Bi2Au3K3 (R-3m) / r²SCAN+rVV10 / shear elastic modulus 12 GPa / modulus of elasticity in tension 31 GPa
TmAu3In2 (P-3m1) / DFT (PBE) / shear elastic modulus 19.8 GPa / modulus of elasticity in tension 55 GPa
GaHgZr (Cmmm) / r2SCAN meta-GGA / shear elastic modulus 48 GPa / modulus of elasticity in tension 125 GPa
Rh8IrAg3Zn12 (I4/mmm) / r2SCAN meta-GGA / shear elastic modulus 76 GPa / modulus of elasticity in tension 199 GPa